{"compound": "gaseous PdF(acac)", "system": "name: (acetylacetonato)fluoropalladium", "method": "ωB97M-V//ωB97X-D3(BJ)", "contribution of palladium 4d atomic orbitals to the molecular orbital holding the excess electron in the relaxed anion [%]": 61, "contribution of oxygen 2p atomic orbitals to the molecular orbital holding the excess electron in the relaxed anion [%]": 13, "contribution of fluorine 2p atomic orbitals to the molecular orbital holding the excess electron in the relaxed anion [%]": 11, "contribution of palladium 5s atomic orbitals to the molecular orbital holding the excess electron in the relaxed anion [%]": 5, "excess-electron orbital weight outside the occupied free-atom shells (relaxed anion) [%]": 7, "rms radius of the anion orbital holding the extra electron after geometry relaxation [angstrom]": 1.6}